Simulation summary

one W adatom at the triangular-microfaceted B step of the Ru(0001) surface
functional: r2SCAN+rVV10
remark: the adatom is metastable, as it's lower once it enters or rearranges the surface; the program warned about an electronic state; the slab's magnetism may be an artefact
E(step foot) − E(terrace): -0.783 eV

isolated Pd adatom at a close-packed step edge of Au(100)
functional: r2SCAN+rVV10
E(step foot) − E(terrace): -0.253 eV